DFT results

HSE06 ΔSCF on r2SCAN+rVV10 geometries run on hydroxylated m-HfO₂(-111) with terminal and bridging OH coverages of 2.3 and 2.3 nm⁻², Fe atom (in C4FeO4; bonded to 4 C, and to O of the surface) of the adsorbed product of the step Fe(CO)5 → Fe(CO)4* + CO, surface coverage 0.76 nm⁻² (remark: not checked against measurements; the product may have lower forms; less sure, as electrons probably drifted into a level that the hole pulls down; less sure for a transition metal in a compound) finished: core-level Fe 2p3/2 binding-energy shift (relative to Fe bonded to 5 C in gaseous Fe(CO)5) = -1.46 eV